DFT results

We ran DFT-r2SCAN on W₂Co₂₁B₆ (Fm3̄m) and found that its density ρ is 9.85 g/cm3, its energy above the lowest-energy combination of other phases is 23 meV per atom, its cohesive energy per atom is 5.39 eV/atom and its Fermi-level density of states is 0.76 per eV per atom.
We ran r2SCAN+rVV10 on CsCoS2 (Immm) and found that its density ρ is 3.86 g/cm3 and its cohesive energy per atom is 3.84 eV/atom.
When ZnNH (zinc imide) (Cc) is calculated with DFT-r2SCAN, the density ρ is 4.27 g/cm3 and the energy above the lowest-energy combination of other phases is 44 meV per atom.
When CaNi2Si (Pmmn) is calculated with DFT-PBE, the density ρ is 4.48 g/cm3, the energy above the lowest-energy combination of other phases is -47 meV per atom, the cohesive energy per atom is 4.54 eV/atom and the Fermi-level density of states is 0.41 per eV per atom.
Experimentally, TlOF (cubic, I213) has a density of 9.9 g/cm³. When TlOF (Imm2) is calculated with DFT-r2SCAN, the density ρ is 9.77 g/cm3, the energy above the lowest-energy combination of other phases is 26 meV per atom and the cohesive energy per atom is 3.30 eV/atom.
When K2HgIBr3 (P21) is calculated with r2SCAN+rVV10, the density ρ is 4.32 g/cm3, the energy above the lowest-energy combination of other phases is 17 meV per atom and the cohesive energy per atom is 2.52 eV/atom.
We ran r2SCAN+rVV10 on FrBaCl₃ (I4/mcm) and found that its density ρ is 3.91 g/cm3 and its energy above the lowest-energy combination of other phases is 75 meV per atom.
When NiCoSe₂ (P4̄m2) is calculated with DFT-r2SCAN, the density ρ is 5.67 g/cm3, the energy above the lowest-energy combination of other phases is 87 meV per atom, the cohesive energy per atom is 3.85 eV/atom and the Fermi-level density of states is 0.46 per eV per atom.
When Sb3O4Cl (P2/c) is calculated with DFT-r2SCAN, the density ρ is 5.26 g/cm3, the energy above the lowest-energy combination of other phases is 1 meV per atom and the cohesive energy per atom is 3.91 eV/atom.
When RbTa(BO₃)₂ (R3̄) is calculated with DFT-r2SCAN, the density ρ is 4.84 g/cm3 and the cohesive energy per atom is 6.58 eV/atom.
When GdZnTl (P6₃/mmc) is calculated with DFT-r2SCAN, the density ρ is 10.18 g/cm3, the energy above the lowest-energy combination of other phases is 5 meV per atom, the cohesive energy per atom is 2.91 eV/atom and the Fermi-level density of states is 0.43 per eV per atom.
When InCrO₃ (R3c) is calculated with r2SCAN+U, the density ρ is 6.48 g/cm3 and the energy above the lowest-energy combination of other phases is 43 meV per atom.
We ran DFT-r2SCAN on SrNi₂Si₂ (I4/mmm) and found that its density ρ is 5.19 g/cm3, its energy above the lowest-energy combination of other phases is 23 meV per atom, its cohesive energy per atom is 4.65 eV/atom and its Fermi-level density of states is 0.57 per eV per atom.
In experiments on MnHfF6 (Fm-3m), the density is 4.25 g/cm³ (X-ray density, X-ray powder diffraction). When MnHfF₆ (Fm3̄m) is calculated with DFT-r2SCAN, the density ρ is 4.17 g/cm3, the energy above the lowest-energy combination of other phases is -2 meV per atom and the cohesive energy per atom is 5.49 eV/atom.
When CaZrTeO₆ (P312) is calculated with DFT-r2SCAN, the density ρ is 4.78 g/cm3, the energy above the lowest-energy combination of other phases is 43 meV per atom and the cohesive energy per atom is 5.52 eV/atom.
When Ta₄IrB₄ (C2/m) is calculated with DFT-PBE, the density ρ is 15.02 g/cm3, the energy above the lowest-energy combination of other phases is 34 meV per atom, the cohesive energy per atom is 7.96 eV/atom and the Fermi-level density of states is 0.29 per eV per atom.
We ran DFT-r2SCAN on CaCuSi (P6₃/mmc) and found that its density ρ is 3.63 g/cm3, its energy above the lowest-energy combination of other phases is 11 meV per atom, its cohesive energy per atom is 3.97 eV/atom and its Fermi-level density of states is 0.62 per eV per atom.
We ran DFT-PBE on LuOCl (lutetium oxychloride) (R3̄m) and found that its density ρ is 6.08 g/cm3, its energy above the lowest-energy combination of other phases is -78 meV per atom and its cohesive energy per atom is 5.96 eV/atom.
When TaRu₃ (P6₃/mmc) is calculated with DFT-PBE, the density ρ is 13.57 g/cm3, the cohesive energy per atom is 7.28 eV/atom and the Fermi-level density of states is 1.33 per eV per atom.
When GdAuTl (F4̄3m) is calculated with DFT-r2SCAN, the density ρ is 11.61 g/cm3, the energy above the lowest-energy combination of other phases is 48 meV per atom, the cohesive energy per atom is 3.76 eV/atom and the Fermi-level density of states is 0.94 per eV per atom.
In the lab, CoSbS (P213) shows a density of 7.08 g/cm³ (ullmannite type, high-pressure modification, 298 K, X-ray density). When CoSbS (cobalt antimony sulfide) (P2₁3) is calculated with r2SCAN+rVV10, the density ρ is 7.21 g/cm3, the energy above the lowest-energy combination of other phases is 18 meV per atom and the cohesive energy per atom is 4.01 eV/atom.
When FrCuCl3 (C2/c) is calculated with r2SCAN+rVV10, the density ρ is 4.79 g/cm3 and the energy above the lowest-energy combination of other phases is -27 meV per atom.
We ran DFT-r2SCAN on ScRu₅Si₄ (C2/m) and found that its density ρ is 8.50 g/cm3, its energy above the lowest-energy combination of other phases is -5 meV per atom, its cohesive energy per atom is 6.17 eV/atom and its Fermi-level density of states is 0.15 per eV per atom.
When HgZnPo2 (I-42d) is calculated with r2SCAN+rVV10, the density ρ is 8.28 g/cm3, the energy above the lowest-energy combination of other phases is 15 meV per atom, the cohesive energy per atom is 1.97 eV/atom and the Fermi-level density of states is 0.01 per eV per atom.